First-principles data

r2SCAN+rVV10 gives NpNiKSe3 (P2_1/m, no. 11) a g(EF) of 0.26 per eV per atom. r2SCAN+rVV10 predicts that RhIrSb6 (C2/m) has a volume of 25.0 A^3/atom. r²SCAN gives Pt6YB2 (P6/mmm, no. 191) a compression modulus of 195 GPa. r²SCAN predicts that ReMgCa2N4 (Pmn2_1, no. 31) has a minimum Re–N interatomic distance of 1.83 Å, a minimum Mg–N interatomic distance of 2.07 Å and a minimum Ca–N interatomic distance of 2.27 Å. r²SCAN predicts that Th3P4-type zirconium(IV) nitride has an energy offset between the first and second valence bands of 0.00 eV. HSE gives La3SbAs2 (Immm) a theoretical VBM–CBM gap of 0.00 eV. r²SCAN gives Ta3YO9 (P2_1/m, no. 11) a B/G of 1.60, a longitudinal elastic wave velocity (vl) of 5.84 km/s, a transverse speed of sound of 3.41 km/s, a mean sound velocity vm of 3.78 km/s, a θD of 487 K and a minimum lattice thermal conductivity of 1.3 W m⁻¹ K⁻¹. HSE predicts that CrNbO4 (chromium niobate) (Pbcn, no. 60) has a magnitude of the largest Cr magnetic moment within atomic spheres of 2.46 Bohr magnetons. r²SCAN gives Sc2Cr4Fe3C3 (C2/c) a product of resistivity and electron mean free path along the least favourable axis of 72.9 ×10⁻¹⁶ Ω m². r²SCAN predicts that OsCoRbP2 (I-4m2, no. 119) has an Im ε_inter at ħω = 3 eV of 7.3 and an Im ε_inter at ħω = 5 eV of 4.0. r²SCAN gives Sn2Sr (P-3m1, no. 164) a spectral reflectance R(λ) at 450 nm of 51 %, a spectral reflectance R(λ) at 550 nm of 52 %, a spectral reflectance R(λ) at 633 nm of 50 % and a spectral reflectance R(λ) at 650 nm of 49 %. r2SCAN+U predicts that tetragonal strontium chromite has a minimum Cr–O interatomic distance of 1.86 Å and a minimum Sr–O interatomic distance of 2.68 Å.